Simulation summary

Compound & Space group & Functional & Result \\
\hline
CdAlGe$_{3}$Si$_{3}$AsSe & R3m, no. 160 & DFT-r2SCAN & volume per atom 22.8 Å^3/atom \\
ordered Cd$_{0.75}$Zn$_{0.25}$S & I$\bar{4}$2m, no. 121 & r²SCAN+rVV10 & modulus of rigidity (G) 20 GPa; Young modulus 54 GPa \\
MgIn$_{3}$N$_{4}$ & P$\bar{4}$3m, no. 215 & r²SCAN+rVV10 & bulk modulus B$_{0}$ 131 GPa \\
Ti$_{3}$W(331) surface & Fm$\bar{3}$m, no. 225 & DFT-r2SCAN & surface energy γ 2.19 J/m^2 \\
Ir$_{3}$B$_{2}$(11$\bar{2}$3) surface & R$\bar{3}$c, no. 167 & DFT-r2SCAN & WF 5.32 eV \\
Rb$_{2}$SnTe$_{4}$(001) surface & P2$_{1}$/m, no. 11 & r²SCAN+rVV10 & IP 4.37 eV \\
Ag2BiNi2V2O8(AsO4) & C2/c & r²SCAN+U & enthalpy of formation -1.59 eV per atom \\
TiFe$_{4}$Co$_{4}$ZnGa$_{2}$ & I$\bar{4}$m2, no. 119 & DFT-r2SCAN & largest atom-resolved magnetic moment 2.88 μ_B; μ_0M_s 1.14 T; abs(P(E$_{F}$)) 30 %; energy of the lowest non-ferromagnetic order relative to the ferromagnetic state 6 meV per magnetic atom \\
Zn$_{5}$Ga$_{5}$SbAs$_{4}$S$_{5}$ & Pmm2, no. 25 & DFT-r2SCAN & enthalpy of formation -0.65 eV per atom \\
ZrSnTe$_{3}$ & Fddd, no. 70 & DFT-HSE06 & volume per atom 34.2 Å^3/atom \\
Mg$_{2}$TaN$_{3}$ & C2/m, no. 12 & r²SCAN with the gap of HSE06, with independent particles & imaginary part of the film's refractive index at 193 nm 1.00; thin-film refractive index (n) at λ = 193 nm 1.97 \\
AgCuGeSe3 & Cc & DFT-r2SCAN & calculated density 5.66 g cm⁻³; E$_{hull}$ (compound itself excluded from the hull) 20 meV per atom; energy of cohesion 3.30 eV per atom \\
ordered ZnI$_{2.5}$Cl$_{0.5}$(11$\bar{4}$) surface & C2/c, no. 15 & DFT-r2SCAN & surface energy γ 0.13 J/m^2 \\
CaMgZn$_{2}$O$_{4}$ & Pmn2$_{1}$, no. 31 & DFT-r2SCAN & enthalpy of formation -2.29 eV per atom \\
nickel(II) niobate & P4$_{2}$/mnm, no. 136 & r²SCAN+U & magnetization M 0.00 μ_B/atom \\
Sr3Ge2P2 & P21/m & r²SCAN+rVV10 & calculated density 3.75 g cm⁻³; E$_{hull}$ (compound itself excluded from the hull) 109 meV per atom; energy of cohesion 3.89 eV per atom; D(E$_{F}$) 0.20 per eV per atom \\